Relaxed structures from a DFT study of cleavage through a sheet of V on Ta sites in the (10-10) plane of TaN (P-6m2); WC-type structure, 2.95 V per nm² or 1 per 4 primitive cells of the plane, neutral cell, cut between atomic planes 1.70 Å apart, with N outermost on one side and Ta on the other

They can include metastable forms, forms that only their symmetry keeps from distorting, and reference structures, such as a clean host or a free molecule. Many lattices were held, and may come from another functional. Learned potentials proposed many of the starting structures, and made any amorphous part.

A slab (20 N, 19 Ta and 1 V atoms, net moment 1.1 μB), relaxed in r2SCAN with the first 8 atoms held:
40
Lattice="0 -5.8717 0 5.7692 -2.9358 0 0 0 23.5" pbc="T T F"
Ta 0 -4.404 11.335
Ta 2.885 -4.404 11.335
Ta 0 -1.468 11.335
Ta 2.885 -1.468 11.335
N 1.442 -5.872 12.183
N 4.327 -5.872 12.183
N 1.442 -2.936 12.183
N 4.327 -2.936 12.183
N 2.87 -5.879 6.082
N 0.015 -2.93 6.082
N 2.87 -2.93 6.082
N 0.015 -0.007 6.082
Ta 4.284 -7.34 6.453
Ta 1.442 -4.404 6.457
Ta 4.37 -4.404 6.453
V 1.442 -1.468 6.49
Ta 5.767 -8.805 8.763
Ta 2.887 -5.869 8.763
Ta 5.767 -5.875 8.763
Ta 2.887 -2.939 8.763
N 1.442 -1.468 9.626
N 4.334 -7.34 9.659
N 1.442 -4.404 9.66
N 4.32 -4.404 9.659
Ta 2.885 -5.872 13.888
Ta 0 -2.936 13.888
Ta 2.885 -2.936 13.888
Ta 0 -0.001 13.888
N 4.327 -7.34 14.727
N 1.442 -4.404 14.727
N 4.327 -4.404 14.727
N 1.442 -1.468 14.728
Ta 0 -4.404 16.487
Ta 2.885 -4.404 16.487
Ta 0 -1.468 16.487
Ta 2.885 -1.468 16.487
N 1.442 -5.872 17.087
N 4.327 -5.872 17.087
N 1.442 -2.936 17.087
N 4.327 -2.936 17.087

A periodic cell of the crystal with a sheet of the guest (20 N, 19 Ta and 1 V atoms), relaxed in r2SCAN with its height free:
40
Lattice="0 -5.8717 0 5.7692 -2.9358 0 0 -1.4679 12.6589" pbc="T T T"
Ta 2.885 -7.34 0.834
Ta 0 -4.407 0.814
Ta 2.885 -4.404 0.834
Ta 0 -1.465 0.815
N 1.439 -5.872 1.675
N 4.333 -5.872 1.677
N 1.436 -2.936 1.677
N 4.33 -2.936 1.675
Ta 0 -5.872 3.368
Ta 2.885 -5.872 3.371
Ta 0 -2.936 3.37
Ta 2.884 -2.936 3.371
N 4.328 -7.34 4.218
N 1.441 -4.404 4.218
N 4.328 -4.404 4.218
N 1.441 -1.468 4.218
Ta 2.885 -7.34 5.912
Ta 0 -4.404 5.914
Ta 2.884 -4.404 5.912
Ta 0 -1.468 5.913
N 4.33 -8.807 6.761
N 1.439 -5.871 6.761
N 4.33 -5.872 6.761
N 1.439 -2.936 6.761
Ta 2.885 -5.872 8.449
Ta 2.885 -2.936 8.449
Ta 0 -5.885 8.463
Ta 0 -2.923 8.463
N 1.423 -7.34 9.296
N 4.328 -7.34 9.298
N 1.442 -4.404 9.298
N 4.346 -4.404 9.296
Ta 2.858 -7.34 10.971
Ta 0 -4.404 10.986
Ta 2.911 -4.404 10.971
V 0 -1.468 10.969
N 4.34 -8.807 11.805
N 1.429 -5.871 11.805
N 4.34 -5.872 11.806
N 1.429 -2.936 11.806
